| formula | space group | case | theory | result | lab value |
|---|---|---|---|---|---|
| Be5Hf | P6/mmm | neutral vacancy on the Be sublattice (VBe) (8-fold site), Be-rich case, periodic cell with 54 atoms | GGA-PBE | defect formation enthalpy ΔH_f 2.53 eV | - |
| zinc-blende GaP (110) | F-43m | slab thickness = 11.5 Å | PBE+D4 | electron affinity χ 4.16 eV | electron affinity = 3.45 eV (single crystal, (110) face, cleaved surface, approximate preliminary value, photoemission) |
| ordered Hf0.5Ti0.5Cl4 | P2 | I atom occupying a Cl lattice site (ICl) (site 4 of 4), 1 out of 24 | HSE | computed widest gap in the density of states around E_F 2.818 eV; computed gap between the highest occupied and lowest unoccupied levels 2.818 eV | - |
| ScBSe3 (100) | I-4m2 | slab thickness = 7.2 Å | r²SCAN | electron affinity χ 5.69 eV | - |